DFT results

At the one-shot HSE06 on r²SCAN+rVV10 orbitals and geometries level, a free-standing (100) film of 6 cation layers cut from non-polar orthorhombic (Pbcn) ZrO2 (indexed on a 5.0 × 5.6 × 5.2 Å cell, with 1 H2O taken up on each face per 29 Å² cell) (remark: not checked against measurements; the Pbcn crystal isn't quite a minimum) shows an energy relative to the bulk monoclinic (P21/c) phase and free H2O at 0 K of 379.9 meV per cation.
At the r²SCAN+rVV10 level, an M-phase (P21/c) Hf₀.₅Zr₀.₅O₂ (1̄01) film with 8 layers of metal ions and vacuum on both sides (alternating Hf and Zr planes, 4 H₂O adsorbed per 35 Å² cell on each surface) (remark: not checked against measurements) shows an energy relative to the bulk monoclinic (P21/c) phase and free H2O at 0 K of -171.9 meV per cation.
According to one-shot HSE06 on r²SCAN+rVV10 orbitals and geometries, a free-standing (112) film of 8 cation layers cut from tetragonal (P42/nmc) HfO2 (indexed on a 3.6 × 3.6 × 5.2 Å cell, with 3 H2O taken up on each face per 36 Å² cell) (remark: not checked against measurements; it may have no barrier to the lower form; only metastable) has an energy relative to the bulk monoclinic (P21/c) phase and free H2O at 0 K of 100.7 meV per cation.